Computed values

compound, case, functional, remark, result
vacuum-separated ZrO₂ (111) slab containing 3 cation planes and constructed from the non-centrosymmetric orthorhombic structure (space group Pca2_1), "polar axis: c, surface substitution: one O by 2 F, substitutions per face: 4, cell area: 46 Å²", r²SCAN+rVV10, not checked against measurements; it may have no barrier to the lower form; only metastable, "ΔE_vac (P+ surface minus P− surface) -0.51 eV; ionisation energy minus that of the adsorbate-free film (taken from the bulk valence band edge, mean of both sides) 2.22 eV"
vacuum-separated Hf₀.₅Zr₀.₅O₂ (011) slab containing 6 cation planes and constructed from the non-centrosymmetric orthorhombic structure (space group Pca2_1), "P ∥ c, alternating Hf/Zr planes, 3 H₂O(ads) per face and 1 H⁺ moved (P+ face → P− face) per 37 Å²", r²SCAN on r²SCAN+rVV10 geometries, not checked against measurements; some molecules are loosely bound and turn easily; sensitive to the arrangement of H, ΔE_vac (P+ surface minus P− surface) -0.30 eV
a free-standing (0001) film of 3 cation layers cut from wurtzite (P63mc) AlN, "2×2 cell, with 3 × (F⁻ added on the positive face and H⁺ added on the negative face) per 33 Å² cell", r²SCAN on r²SCAN+rVV10 geometries, not checked against measurements; sensitive to the arrangement of H, ΔE_vac (P+ surface minus P− surface) 4.67 eV
vacuum-separated HfO₂ (101) slab containing 8 cation planes and constructed from the non-centrosymmetric orthorhombic structure (space group Pca2_1), "polar direction c, 36 Å² surface cell with 1 H⁺ attached to the negative face and 1 OH⁻ to the positive face", r²SCAN on r²SCAN+rVV10 geometries, not checked against measurements; sensitive to the arrangement of H, ΔE_vac (P+ surface minus P− surface) 0.20 eV